## MnCoPtNi [Pmmm], -1.5% biaxial strain in the (001) plane
MVS results
density of states within about 0.2 eV of the Fermi level: 0.885 states/eV per atom
mean Fermi velocity: 3.441 10⁵ m/s
spin polarisation near the Fermi level: -62.24 %
largest spin moment on one atom: 3.664 μB

## hexagonal GaMg<sub>7</sub> [P-6m2, #187]
SCAN results
density of states within about 0.2 eV of the Fermi level: 0.398 states/eV per atom

## SbCoF6 [R-3]
PBEsol results
density of states within about 0.2 eV of the Fermi level: 0.989 states/eV per atom
spin polarisation near the Fermi level: -84.54 %
largest spin moment on one atom: 2.561 μB

## HfTaAu [P4/nmm]
LDA results
density of states within about 0.2 eV of the Fermi level: 0.754 states/eV per atom

## orthorhombic CoRhMo<sub>2</sub> [Pmmm, #47], +3.6% uniaxial strain along [001]
r2SCAN results
density of states within about 0.2 eV of the Fermi level: 0.598 states/eV per atom
mean Fermi velocity: 4.662 10⁵ m/s
uniaxial stress, positive in tension: 13.32 GPa

## orthorhombic OsB2 [Pmmn], at 1.5 GPa
HSE06 results
density of states within about 0.2 eV of the Fermi level: 0.132 states/eV per atom

## WP2 [C2/m], +1.8% shear strain between [100] and [010]
HSE06 results
density of states within about 0.2 eV of the Fermi level: 0.185 states/eV per atom

## tetragonal SnHf<sub>2</sub>Sb<sub>3</sub> [P-4m2, #115]
AM05 results
density of states within about 0.2 eV of the Fermi level: 0.373 states/eV per atom

## tetragonal Al<sub>2</sub>PtNi [P4/mmm, #123], -0.8% uniaxial strain along [001]
r2SCAN+rVV10 results
density of states within about 0.2 eV of the Fermi level: 0.399 states/eV per atom
mean Fermi velocity: 6.838 10⁵ m/s
energy relative to the unstrained cell: 0.331 meV/atom
uniaxial stress, positive in tension: -0.448 GPa

## CoPdO<sub>2</sub> delafossite, -0.8% biaxial strain in the (10-10) plane
OFR2 results
density of states within about 0.2 eV of the Fermi level: 0.137 states/eV per atom

## cubic PbAuCs<sub>2</sub>F<sub>6</sub> [Fm-3m, #225]
AM05+U+SOC results
density of states within about 0.2 eV of the Fermi level: 0.220 states/eV per atom

## monoclinic Ti<sub>2</sub>ZrHfN<sub>2</sub> [Pm, #6]
TM results
density of states within about 0.2 eV of the Fermi level: 0.463 states/eV per atom

## Au5Ni [P4/mmm]
r2SCAN results
density of states within about 0.2 eV of the Fermi level: 0.431 states/eV per atom

## Heusler Co2MnSb [Fm-3m], at 3 GPa
r2SCAN results
density of states within about 0.2 eV of the Fermi level: 0.191 states/eV per atom
mean Fermi velocity: 8.346 10⁵ m/s
spin polarisation near the Fermi level: 99.93 %
largest spin moment on one atom: 3.649 μB

## Ga3NPSb [P3m1], at 2 GPa
mBEEF results
density of states within about 0.2 eV of the Fermi level: 0.149 states/eV per atom

## VPt [P4/mmm], -2% uniaxial strain along [001]
r2SCAN results
density of states within about 0.2 eV of the Fermi level: 0.647 states/eV per atom
mean Fermi velocity: 4.681 10⁵ m/s
energy relative to the unstrained cell: 7.124 meV/atom
uniaxial stress, positive in tension: -7.859 GPa